Formula & Symmetry & Method & Result \\
\hline
SrLa3Zn2 & P4/mmm & r2SCAN & dNN(La–Zn) 3.20 Å; smallest strontium–strontium separation d_min 3.84 Å \\
Y2Al & Cmcm & r2SCAN & absorption cross section per unit volume of a small sphere in water from 400 to 700 nm 15 μm²/μm³; absorption cross section per unit volume of a small sphere in water from 700 to 1350 nm 5.1 μm²/μm³ \\
RbBa2CrBr8 & P2/m & r2SCAN+U+rVV10 & calculated smallest direct gap 2.13 eV \\
ScAl2CON & R-3m & GW (G0W0@r2SCAN) & calculated smallest direct gap 2.61 eV; Z factor at the valence band edge 0.77; QP weight at the CBM 0.78 \\